First-principles data

With HSE06 on r2SCAN geometries, we obtain for an In atom (bonded to 5 O; 3.68 Å from the defect) at interstitial H (charge +1; as a hydroxyl; nearest metals In at 2.6 Å, Zn at 2.6 Å, In at 2.7 Å, In at 2.7 Å and In at 3.0 Å) in amorphous In-Zn oxide (In:Zn = 2:1) (remark: such values missed their lab check, which had only other elements; a learned potential made the glass; includes a lasting rearrangement of the glass) a ¹¹⁵In NMR quadrupolar coupling parameter C_Q of 197 MHz. Calculations on an In atom (bonded to 6 O; 3.24 Å from the defect) at interstitial H (charge -1; as H on metal; nearest metals In at 1.9 Å, In at 1.9 Å, In at 3.2 Å, In at 3.2 Å and In at 3.5 Å) in amorphous In-Zn-O with In:Zn = 5:1 with HSE06 on r2SCAN geometries (remark: such values missed their lab check, which had only other elements; a learned potential made the glass; usually not the lowest form at this charge; includes a lasting rearrangement of the glass) yield a ¹¹⁵In NMR quadrupolar coupling parameter C_Q of 174 MHz. With LAK on r2SCAN geometries, we obtain for an In atom (bonded to 6 O; to 5 O without the defect; 2.58 Å from the defect) at interstitial H (charge +1; as a hydroxyl; nearest metals In at 2.6 Å, In at 2.6 Å, In at 2.8 Å, Ga at 2.8 Å and Ga at 3.0 Å) in amorphous In-Ga-O with In:Ga = 2:1 (remark: such values missed their lab check, which had only other elements; a learned potential made the glass) a ¹¹⁵In NMR quadrupolar coupling parameter C_Q of -290 MHz. With r2SCAN meta-GGA, we obtain for an In atom (bonded to 5 O at 2.06 to 2.53 Å) in amorphous In-Zn-O with In:Zn = 1:2 (defect-free, quenched sample 7) (remark: such values missed their lab check, which had only other elements; a learned potential made the glass; the sign means little, as η is near 1) a ¹¹⁵In NMR quadrupolar coupling parameter C_Q of -201 MHz and an EFG asymmetry parameter η of 0.99. Calculations on an In atom (bonded to 5 O; 3.31 Å from the defect) at an O vacancy holding one H (charge -1; as H on metal; the missing O was bonded to 2 Ga and 1 Zn; nearest metals Ga at 1.6 Å, Zn at 1.7 Å, Ga at 1.9 Å, Ga at 2.9 Å and Zn at 3.4 Å) in a-In–Ga–Zn–O with cation ratio In:Ga:Zn = 1:3:2 with r2SCAN meta-GGA (remark: such values missed their lab check, which had only other elements; a learned potential made the glass; it may ionize in a larger cell; metals trap two of the electrons, and in HSE06 such forms are almost never as stable as charge +1) yield a ¹¹⁵In NMR quadrupolar coupling parameter C_Q of -306 MHz and an EFG asymmetry parameter η of 0.70. Calculations on an In atom (with a share of the trapped electrons; neighbours O at 2.10, 2.13, 2.15 and 2.26 Å; nearest metal In at 2.67 Å; 4.56 Å from the defect) at interstitial H (charge -1; as a hydroxyl; nearest metals In at 2.6 Å, Zn at 2.6 Å, In at 2.6 Å, In at 2.9 Å and Zn at 2.9 Å) in amorphous In-Zn-O with In:Zn = 1:1 with r2SCAN meta-GGA (remark: such values missed their lab check, which had only other elements; a learned potential made the glass; metals trap two of the electrons, and in HSE06 such forms are almost never as stable as charge +1; includes a lasting rearrangement of the glass; the sign means little, as η is near 1) yield a ¹¹⁵In NMR quadrupolar coupling parameter C_Q of 189 MHz and an EFG asymmetry parameter η of 0.84. With r2SCAN meta-GGA, we obtain for an In atom (bonded to 5 O; 3.76 Å from the defect) at two interstitial H from a split H2 (charge 0; as one H on metal and a hydroxyl; the metals nearest to either H are Zn at 1.9 Å, In at 1.9 Å, Ga at 2.4 Å, In at 2.5 Å and Zn at 3.2 Å) in amorphous InGaZnO₄ with a low mass density of 4.75 g cm⁻³ (remark: such values missed their lab check, which had only other elements; a learned potential made the glass) a ¹¹⁵In NMR quadrupolar coupling parameter C_Q of -175 MHz and an EFG asymmetry parameter η of 0.86. Calculations on an In atom (bonded to 6 O at 2.12 to 2.19 Å) in a-In–Ga–Zn–O with cation ratio In:Ga:Zn = 3:2:1 (defect-free, quenched sample 3) with HSE06 on r2SCAN geometries (remark: such values missed their lab check, which had only other elements; a learned potential made the glass; the sign means little, as η is near 1) yield a ¹¹⁵In NMR quadrupolar coupling parameter C_Q of 92 MHz.